| compound | case | functional | remark | ε(+4/+2) − E$_{VBM}$, a-In$_{2}$O$_{3}$ [eV] |
|---|---|---|---|---|
| Hf_In + H near the interface of amorphous HfO$_{2}$ on amorphous In$_{2}$O$_{3}$ | 3.0 angstroms inside the In$_{2}$O$_{3}$ (amorphous) from interface 1 | r²SCAN | one site in one model; the glass itself may hold the carrier; includes a wider rearrangement of the stack; the same calculation in HSE06 missed its lab check | 0.20 |